Computed values

## Pd5ZnS (space group P4/mmm)
r²SCAN results
ratio of the second-greatest to the greatest of the three principal plasma energies: 0.83
share of sunlight that a flat surface absorbs: 37 %
transmittance of daylight through a film 10 nm thick: 22 %
plasmonic quality −ε1/ε2 at 633 nm: 0.42
reflectance at 633 nm: 64 %
contrast of the reflectance between polarisations at 633 nm: 8 points

## Sr3Pd2Cu (space group P-3m1)
r²SCAN results
ratio of the second-greatest to the greatest of the three principal plasma energies: 1
share of sunlight that a flat surface absorbs: 44 %
transmittance of daylight through a film 10 nm thick: 35 %
plasmonic quality −ε1/ε2 at 633 nm: 0.39
reflectance at 633 nm: 58 %
contrast of the reflectance between polarisations at 633 nm: 0 points

## SrNd3Te4 (space group P63mc)
r²SCAN results
ratio of the second-greatest to the greatest of the three principal plasma energies: 1
share of sunlight that a flat surface absorbs: 57 %
transmittance of daylight through a film 10 nm thick: 78 %
plasmonic quality −ε1/ε2 at 633 nm: 0.22
reflectance at 633 nm: 29 %
contrast of the reflectance between polarisations at 633 nm: 20 points

## AlHf3S6 (space group I41/amd)
r2SCAN+rVV10 results
ratio of the second-greatest to the greatest of the three principal plasma energies: 1
share of sunlight that a flat surface absorbs: 68 %
transmittance of daylight through a film 10 nm thick: 69 %
plasmonic quality −ε1/ε2 at 633 nm: 0.00
reflectance at 633 nm: 28 %
contrast of the reflectance between polarisations at 633 nm: 6 points

## Li19Cu2Zn3Si8 (space group P-6m2)
r²SCAN results
ratio of the second-greatest to the greatest of the three principal plasma energies: 1
share of sunlight that a flat surface absorbs: 55 %
transmittance of daylight through a film 10 nm thick: 45 %
plasmonic quality −ε1/ε2 at 633 nm: 0.00
reflectance at 633 nm: 32 %
contrast of the reflectance between polarisations at 633 nm: 5 points

## NaLi2Zr3Se4S2 (space group Fddd)
r²SCAN results
ratio of the second-greatest to the greatest of the three principal plasma energies: 0.97
share of sunlight that a flat surface absorbs: 62 %
transmittance of daylight through a film 200 nm thick: 3 %
plasmonic quality −ε1/ε2 at 555 nm: 0.00
reflectance at 555 nm: 19 %
contrast of the reflectance between polarisations at 555 nm: 2 points

## Ba2SnSbO6 (space group R3m)
r2SCAN+rVV10 results
remark: only rough, in a semimetal
ratio of the second-greatest to the greatest of the three principal plasma energies: 0.95

## Li3MgPt4Te4 (space group P-43m)
r2SCAN+rVV10 results
ratio of the second-greatest to the greatest of the three principal plasma energies: 1
share of sunlight that a flat surface absorbs: 50 %
transmittance of daylight through a film 10 nm thick: 62 %
plasmonic quality −ε1/ε2 at 633 nm: 0.00
reflectance at 633 nm: 30 %
contrast of the reflectance between polarisations at 633 nm: 0 points

## Ca3LaIr (space group P4/mmm)
r²SCAN results
ratio of the second-greatest to the greatest of the three principal plasma energies: 1
share of sunlight that a flat surface absorbs: 40 %
transmittance of daylight through a film 10 nm thick: 43 %
plasmonic quality −ε1/ε2 at 633 nm: 0.42
reflectance at 633 nm: 57 %
contrast of the reflectance between polarisations at 633 nm: 18 points

## TiSe7 (space group P21/m)
r2SCAN+D4 results
remark: only rough, in a semimetal
ratio of the second-greatest to the greatest of the three principal plasma energies: 0.87

## Hf16N15 (space group Im-3m)
r²SCAN results
ratio of the second-greatest to the greatest of the three principal plasma energies: 1
share of sunlight that a flat surface absorbs: 25 %
transmittance of daylight through a film 10 nm thick: 37 %
plasmonic quality −ε1/ε2 at 633 nm: 1.33
reflectance at 633 nm: 76 %
contrast of the reflectance between polarisations at 633 nm: 0 points

## Sc4SbS2 (space group Cmcm)
r²SCAN results
ratio of the second-greatest to the greatest of the three principal plasma energies: 0.85
share of sunlight that a flat surface absorbs: 50 %
transmittance of daylight through a film 200 nm thick: 0.00 %
plasmonic quality −ε1/ε2 at 555 nm: 0.10
reflectance at 555 nm: 44 %
contrast of the reflectance between polarisations at 555 nm: 8 points

## Ti3Cu2O (space group P4132)
r²SCAN results
ratio of the second-greatest to the greatest of the three principal plasma energies: 0.99
share of sunlight that a flat surface absorbs: 42 %
transmittance of daylight through a film 10 nm thick: 25 %
plasmonic quality −ε1/ε2 at 633 nm: 0.01
reflectance at 633 nm: 53 %
contrast of the reflectance between polarisations at 633 nm: 2 points

## AlTi3N2 (space group P63/mmc)
r²SCAN results
ratio of the second-greatest to the greatest of the three principal plasma energies: 1
share of sunlight that a flat surface absorbs: 41 %
transmittance of daylight through a film 10 nm thick: 21 %
plasmonic quality −ε1/ε2 at 633 nm: 0.09
reflectance at 633 nm: 59 %
contrast of the reflectance between polarisations at 633 nm: 9 points

## KLa2Mn2O7 (space group I4/mmm)
r²SCAN results
remark: only rough, in a semimetal
ratio of the second-greatest to the greatest of the three principal plasma energies: 1

## Ca2Al3 (space group Cmcm)
r²SCAN results
ratio of the second-greatest to the greatest of the three principal plasma energies: 0.64
share of sunlight that a flat surface absorbs: 39 %
plasmonic quality −ε1/ε2 at 1064 nm: 0.11
reflectance at 1064 nm: 58 %
contrast of the reflectance between polarisations at 1064 nm: 48 points